First-principles data

Calculations on C<sub>4</sub>H<sub>4</sub>GaI<sub>3</sub>N<sub>2</sub> (space group P-1, no. 2) (under biaxial strain of -1.6% in the (001) plane) with rVV10 (remark: doubtful) yield a reciprocal of the direction-averaged inverse hole effective mass of 1.746 mₑ.
Calculations on the barium strontium chloride BaSrCl<sub>4</sub> (space group P4/mmm, no. 123) with mBJ (remark: doubtful) yield a reciprocal of the direction-averaged inverse hole effective mass of 1.462 mₑ.
With r²SCAN+D3(BJ), we obtain for PbZnTe2 (space group R3m) (+1% biaxial strain in the (0001) plane) a reciprocal of the direction-averaged inverse hole effective mass of 0.409 mₑ, a strain-induced change in total energy of 1.452 meV per atom and an average in-plane stress (tensile positive) of 0.660 GPa.
With GLLB-SC, we obtain for defect chalcopyrite mercury gallium selenide (space group I-4, no. 82) (uniaxial strain ∥ [001]: +3%, transverse dimensions constant) a reciprocal of the direction-averaged inverse hole effective mass of 0.312 mₑ.
With GGA-PBEsol, we obtain for YGeNO<sub>2</sub> (space group Imma, no. 74) a reciprocal of the direction-averaged inverse hole effective mass of 0.724 mₑ.
Calculations on Au<sub>2</sub>GeSe<sub>3</sub> (space group Cc, no. 9) with GGA-PBEsol yield a reciprocal of the direction-averaged inverse hole effective mass of 0.626 mₑ.
Calculations on the indium aluminum antimonide InAlSb<sub>2</sub> (space group P3m1, no. 156) with SCAN yield a reciprocal of the direction-averaged inverse hole effective mass of 0.101 mₑ.
Calculations on the barium strontium zirconium oxide BaSrZr<sub>2</sub>O<sub>6</sub> (space group P4/mmm, no. 123) with GGA-PBEsol (remark: doubtful) yield a reciprocal of the direction-averaged inverse hole effective mass of 1.233 mₑ.
Calculations on Ba2ScBiPb2O9 (space group Cmmm) with r2SCAN meta-GGA yield a reciprocal of the direction-averaged inverse hole effective mass of 1.659 mₑ.
Calculations on the magnesium cadmium zinc telluride Mg<sub>2</sub>CdZnTe<sub>4</sub> (space group Cm, no. 8) with r2SCAN meta-GGA yield a reciprocal of the direction-averaged inverse hole effective mass of 0.326 mₑ.
Calculations on the silver aluminum indium oxide Ag<sub>2</sub>AlInO<sub>4</sub> (space group P2/m, no. 10) with optB86b-vdW yield a reciprocal of the direction-averaged inverse hole effective mass of 0.741 mₑ.
Calculations on Sr<sub>2</sub>CdZnO<sub>2</sub>Se<sub>2</sub> (space group P3m1, no. 156) with LAK yield a reciprocal of the direction-averaged inverse hole effective mass of 0.539 mₑ.